Compound & Case & Functional & Remark & Result \\
\hline
hydroxylated anatase TiO$_2$(001) with 4.7×10¹⁴ cm⁻² terminal OH groups & reaction O-H* + InMe3 → O-InMe2* + CH4 (first ligand exchange), 1.28 nm² cell & HSE06-D3(BJ)//r2SCAN+rVV10 & r2SCAN+rVV10 missed its lab check on barriers & activation barrier (from the adsorbed state) 0.48 eV; transition-state energy (relative to the separated reactants) -0.58 eV \\
otherwise clean silicon (001)-(2×1) surface & reaction Br* + H* → HBr(g) (recombinative desorption) at the two atoms of one dimer (Si-Br and Si-H), 2.36 nm² cell & HSE06-D3(BJ)//r2SCAN+rVV10 & r2SCAN+rVV10 missed its lab check on barriers; a lower path may exist; no saddle was found & activation barrier 2.97 eV \\
HfO$_2$ in non-crystalline form & reaction Hf-O + H2 → Hf-H + H-O of one molecule with one Hf-O bond, at one 1.91 Å bond picked for a low product, with the attacked Hf bonded to 6 O, and the leaving O to 2 Hf at an angle of 140° to the bond & PBE0-D3(BJ) on r2SCAN+rVV10 geometries & barely checked against measurements; a learned potential made the glass; other bonds change too; probably about 0.2 eV too low, to judge by coupled cluster on molecules; the search is unsure in glasses with a metal; includes the molecule's move from another atom, where it may react more easily; the attacked bond doesn't fully break & activation barrier (from the molecule's lowest state beside the bond) 0.89 eV \\
amorphous AlN & reaction Al-N + NH3 → Al-NH2 + H-N of one molecule with one Al-N bond, at the bond with the lowest transition state found & rev-vdW-DF2 on r2SCAN+rVV10 geometries & barely checked against measurements; a learned potential made the glass; probably about 0.2 eV too low, to judge by coupled cluster on molecules; the search is unsure in glasses with a metal; the molecule may have easier ways to react; the attacked bond doesn't fully break; includes the molecule's move from another atom, where it may react more easily & activation barrier (from the molecule's lowest state beside the bond) 0.11 eV \\
hydroxylated (101) surface of α-cristobalite SiO$_2$ with 4.9 single silanol groups nm⁻² & etch step (*O)3SiF + H2O(g) → (*O)2SiF(OH) + *OH (H2O breaking the Si-O back bond), 1.63 nm² cell & r2SCAN+rVV10 & this method missed its lab check on barriers; a higher saddle may lie on the way & activation barrier (from the adsorbed state) 1.70 eV; transition-state energy (relative to the separated reactants) 1.00 eV; reverse barrier 0.59 eV \\
model native oxide of Cu: Cu$_2$O(100), bridging OH coverage 5.6 per nm² & reaction [C6H6N]* + MoCl5 → Cl* + [C6H6N]MoCl4 at a full inhibitor layer of aniline (bound by aniline + OH* → C6H6N* + H2O; 4.2 per nm²), 1.43 nm² cell & HSE06-D3(BJ)//r2SCAN+rVV10 & not checked against measurements; a surface atom is drawn up, over an unknown barrier; from a constrained structure, not a true saddle; its electronic state is in doubt; the adsorbed precursor is ionized, so this holds only at about one per cell & activation barrier (from the adsorbed state) 2.25 eV \\
adsorbate-free Ir(111) & reaction ZnEt* → Zn* + Et* (further dissociation; following ZnEt2 → ZnEt* + Et*; the grafted Zn is bonded to three Ir of the surface), 1.02 nm² cell & r2SCAN+rVV10 & not checked against measurements & activation barrier 0.32 eV; reverse barrier 0.20 eV \\
bare GaN(10-10) slab & etch step *NH2 + *NH → *N + NH3(g) (NH3 forming from NH2 and a neighbouring NH; once the site has reacted with 3 HCl), 0.99 nm² cell & r2SCAN+rVV10 & not checked against measurements; the initial surface may have a lower form & activation barrier 3.23 eV; reverse barrier (from the adsorbed products) 0.62 eV \\
amorphous MoO$_3$ with an OH density of 4.1 nm⁻², as a model of native Mo oxide & reaction Hf(OtBu)4 → Hf(OtBu)3* + OtBu* (Hf(OtBu)4 = tetrakis(tert-butoxo)hafnium), 1.46 nm² cell & rev-vdW-DF2//r2SCAN+rVV10 & r2SCAN+rVV10 missed its lab check on barriers; from a constrained structure, not a true saddle; one patch of a glass that a learned potential made & activation barrier (from the adsorbed state) 0.12 eV; transition-state energy (relative to the separated reactants) -0.94 eV \\
hydroxyl-terminated α-Al$_2$O$_3$(0001), 15.3 bridging OH per nm² & reaction O-H* + SiMe3(NHSiMe3) → O-SiMe3* + SiMe3(NH2) (first ligand exchange), 1.37 nm² cell & HSE06-D3(BJ)//r2SCAN+rVV10 & r2SCAN+rVV10 missed its lab check on barriers & activation barrier (from the adsorbed state) 2.18 eV; transition-state energy (relative to the separated reactants) 1.23 eV; reverse barrier (from the adsorbed products) 2.40 eV; overall barrier (largest rise from any state to a later one, desorption included) 2.18 eV \\
(100)-(2×1) Si$_{0.5}$Ge$_{0.5}$ with one H on each dimer atom & etch step (*Ge)(*GeH)(*Si)SiH + H2O(g) → (*Ge)(*GeH)(*Si)Si(OH) + H2(g) (H2O replacing H), at a site where one Si atom starts bonded to H at 1.49, Si at 2.36, Ge at 2.40, Ge at 2.45 Å, 1.22 nm² cell & ωB97M-V//r2SCAN+rVV10 & r2SCAN+rVV10 missed its lab check on barriers; one random arrangement of the alloy & activation barrier (from the adsorbed state) 1.79 eV; transition-state energy (relative to the separated reactants) 1.52 eV; reverse barrier (from the adsorbed products) 2.17 eV; overall barrier (largest rise from any state to a later one, desorption included) 1.79 eV \\
CaF$_2$(111) & ligand transfer F* + BCl3 → Cl* + BFCl2, which hands Cl to a top Ca atom (originally bonded to 7 F), 1.52 nm² cell & rev-vdW-DF2//r2SCAN+rVV10 & r2SCAN+rVV10 missed its lab check on barriers; a lower path may exist; the saddle may be that of another motion & activation barrier (from the adsorbed state) 0.30 eV; transition-state energy (relative to the separated reactants) -0.76 eV; reverse barrier (from the adsorbed products) 0.14 eV; overall barrier (largest rise from any state to a later one, desorption included) 0.40 eV \\
β-phase Si$_3$N$_4$(0001) with surface group densities of 6.0 nm⁻² (NH$_2$) and 6.0 nm⁻² (NH) & reaction N-H* + RuCp2 → N-Ru(C5H5)* + CpH (first ligand exchange), 1.50 nm² cell & rev-vdW-DF2//r2SCAN+rVV10 & r2SCAN+rVV10 missed its lab check on barriers & activation barrier (from the adsorbed state) 2.55 eV; transition-state energy (relative to the separated reactants) 2.05 eV; reverse barrier (from the adsorbed products) 0.57 eV; overall barrier (largest rise from any state to a later one, desorption included) 3.07 eV \\
amorphous Si2N2O & reaction Si-N + NH3 → Si-NH2 + H-N of one molecule with one Si-N bond, mean over 3 typical bonds & r2SCAN on r2SCAN+rVV10 geometries & barely checked against measurements; a learned potential made the glass; probably about 0.2 eV too low, to judge by coupled cluster on molecules; at some sites the attacked bond doesn't fully break; at some sites a higher saddle may lie on the way; at some sites it includes the molecule's move from another atom, where it may react more easily & activation barrier (from the molecule's lowest state beside the bond) 1.99 eV \\
bixbyite Y$_2$O$_3$(111) ALD starting surface with 3.1 bridging hydroxyls (OH) per nm² & reaction OH* + MeSO3H → O3SMe* + H2O (surface group's replacement), 1.94 nm² cell & HSE06-D3(BJ)//r2SCAN+rVV10 & not checked against measurements; a barrierless path may exist; a higher saddle may lie on the way; a lower path may exist; the product isn't quite the equation's; the saddle covers only a later part of the step; the saddle may be that of another motion & activation barrier (from the start of the path) 0.02 eV; transition-state energy (relative to the separated reactants) -2.02 eV; reverse barrier (from the adsorbed products) 0.79 eV; overall barrier (largest rise from any state to a later one, desorption included) 1.04 eV \\
4H-SiC(000-1) with bilayer-height steps and H termination away from the reaction site & reaction PH3(g) → PH2* + H* (dissociative adsorption) at two neighbouring atoms of a step's edge (bare Si and bare Si), 2.62 nm² cell & HSE06-D3(BJ)//r2SCAN+rVV10 & r2SCAN+rVV10 missed its lab check on barriers; a barrierless path may exist; a spin crossing wasn't calculated & activation barrier (from the adsorbed state) 0.22 eV; reverse barrier 2.76 eV \\
Re(0001) at a terrace loading of 8.6 F/nm² & etch step *ReF3 + *F → ReF4(g) (the Re is an adatom, and takes F from the terrace), 1.05 nm² cell & r2SCAN+rVV10 & not checked against measurements & activation barrier 0.46 eV; reverse barrier (from the adsorbed products) 0.63 eV \\
HfSiO$_4$ in non-crystalline form & reaction Hf-O + H2 → Hf-H + H-O of one molecule with one Hf-O bond, at the bond with the lowest transition state found & PBE0-D3(BJ) on r2SCAN+rVV10 geometries & barely checked against measurements; a learned potential made the glass; probably about 0.2 eV too low, to judge by coupled cluster on molecules; the search is unsure in glasses with a metal; the attacked bond doesn't fully break & activation barrier (from the molecule's lowest state beside the bond) 0.98 eV \\
bare TiN(100) slab & reaction [C4H7O]* + Mo(NtBu)2(NMe2)2 → NMe2* + [C4H7O]Mo(NtBu)2(NMe2)* (Mo(NtBu)2(NMe2)2 = bis(tert-butylimido)bis(dimethylamido)molybdenum) at a full inhibitor layer of butanal (bound by butanal → C4H7O* + ½ H2; 5.6 per nm²), 1.78 nm² cell & r2SCAN+rVV10 & not checked against measurements; from a constrained structure, not a true saddle; its electronic state is in doubt & activation barrier (from the adsorbed state) 5.72 eV \\
clean β2(2×4)-reconstructed GaAs(001) & reaction Zn(CH3)2(g) → ZnCH3* + CH3* (dissociative adsorption) at the two atoms of one dimer (bare As and bare As), the dimer is a top one, 2.55 nm² cell & ωB97M-V//r2SCAN+rVV10 & r2SCAN+rVV10 missed its lab check on barriers; a lower path may exist & activation barrier (from the adsorbed state) 1.94 eV; transition-state energy (relative to the separated reactants) 1.46 eV; reverse barrier 2.26 eV; overall barrier (largest rise from any state to a later one) 1.94 eV \\
bare W(110) & reaction [C2H3O2]* + WCl5 → Cl* + [C2H3O2]WCl4* at a full inhibitor layer of acetic acid (bound by AcOH → C2H3O2* + ½ H2; 7.4 per nm²), less one molecule per cell,, 1.48 nm² cell & rev-vdW-DF2//r2SCAN+rVV10 & not checked against measurements; a structure isn't fully relaxed; from a constrained structure, not a true saddle; the adsorbed precursor is ionized, so this holds only at about one per cell; the true top may be higher & activation barrier (from the adsorbed state) 2.30 eV \\
bare InP (110) surface & reaction SiH4(g) → SiH3* + H* (dissociative adsorption; SiH3 goes to the P atom and H to the In atom) at two top atoms that surface each other across a trough (bare In and bare P), 1.47 nm² cell & rev-vdW-DF2//r2SCAN+rVV10 & r2SCAN+rVV10 missed its lab check on barriers & activation barrier (from the adsorbed state) 0.44 eV; transition-state energy (relative to the separated reactants) 0.12 eV; reverse barrier 0.39 eV; overall barrier (largest rise from any state to a later one) 0.44 eV \\
hydroxylated rutile SnO2(110), with 4.7 terminal OH and 4.7 bridging OH per nm² & reaction O-Sn(NMe2)3* + H2O → O-Sn(NMe2)2(OH)* + HNMe2 (co-reactant's ligand exchange; following O-H* + Sn(NMe2)4 → O-Sn(NMe2)3* + HNMe2; the grafted Sn is bonded to one O and one OH of the surface), 1.29 nm² cell & rev-vdW-DF2//r2SCAN+rVV10 & r2SCAN+rVV10 missed its lab check on barriers; a barrierless path may exist; a lower path may exist; sensitive to the slab's thickness & activation barrier (from the adsorbed state) 0.94 eV; transition-state energy (relative to the separated reactants) 0.18 eV; reverse barrier (from the adsorbed products) 0.46 eV \\
H-Ge(110) surface with each top Ge atom singly terminated & etch step (*Ge)(*GeH)2GeF + H2O(g) → (*Ge)(*GeH)GeF(OH) + *GeH2 (H2O breaking the Ge-Ge chain bond), 1.36 nm² cell & HSE06-D3(BJ)//r2SCAN+rVV10 & r2SCAN+rVV10 missed its lab check on barriers & activation barrier (from the adsorbed state) 2.07 eV; transition-state energy (relative to the separated reactants) 1.79 eV; reverse barrier 0.96 eV \\
clean copper (111) surface & reaction ethanedithiol → C2H5S2* + H* (by S-H scission; ethanedithiol = 1,2-ethanedithiol), 0.88 nm² cell & optB88-vdW//r2SCAN+rVV10 & r2SCAN+rVV10 missed its lab check on barriers & activation barrier (from the adsorbed state) 0.42 eV; transition-state energy (relative to the separated reactants) -0.54 eV \\
amorphous Ta2O5 with 4.7 OH per nm² & reaction Ru(chd)(CO)3 → Ru(chd)(CO)2* + CO (Ru(chd)(CO)3 = tricarbonyl(1,3-cyclohexadiene)ruthenium), 1.27 nm² cell & rev-vdW-DF2//r2SCAN+rVV10 & r2SCAN+rVV10 missed its lab check on barriers; a lower path may exist; one patch of a glass that a learned potential made; the slab has a lower form & activation barrier (from the adsorbed state) 1.61 eV; transition-state energy (relative to the separated reactants) 0.67 eV \\
bare Mo(110) & reaction MoOF4 → MoF4* + O* at a full inhibitor layer of acetylacetone (enol) (bound by Hacac → C5H7O2* + ½ H2; 3.3 per nm²), 1.54 nm² cell & optB88-vdW//r2SCAN+rVV10 & not checked against measurements; from a constrained structure, not a true saddle; the adsorbed precursor is ionized, so this holds only at about one per cell & activation barrier (from the adsorbed state) 1.51 eV \\
LaF$_3$(0001) & ligand transfer F* + Si(CH3)4 → CH3* + SiF(CH3)3, which hands CH3 to a top La atom (originally bonded to 9 F), 1.33 nm² cell & ωB97M-V//r2SCAN+rVV10 & r2SCAN+rVV10 missed its lab check on barriers & activation barrier (from the adsorbed state) 2.13 eV; transition-state energy (relative to the separated reactants) 1.58 eV \\
otherwise clean germanium (001)-(2×1) surface & reaction H* + H* → H2(g) (recombinative desorption) at the two atoms of one dimer (Ge-H and Sn-H), 2.56 nm² cell & r2SCAN+rVV10 & this method missed its lab check on barriers; the surface rearranged as it relaxed & activation barrier 1.55 eV; reverse barrier (from the adsorbed products) 0.76 eV \\
hydroxylated monoclinic ZrO$_2$(-111) surface with a bridging OH density of 4.5 nm⁻² & reaction O-H* + SiCl4 → O-SiCl3* + HCl (first ligand exchange), 1.33 nm² cell & HSE06-D3(BJ)//r2SCAN+rVV10 & r2SCAN+rVV10 missed its lab check on barriers; the products lie above the transition state; the saddle covers only part of the step & activation barrier (from the adsorbed state) 0.80 eV; transition-state energy (relative to the separated reactants) -1.55 eV; overall barrier (largest rise from any state to a later one, desorption included) 0.97 eV \\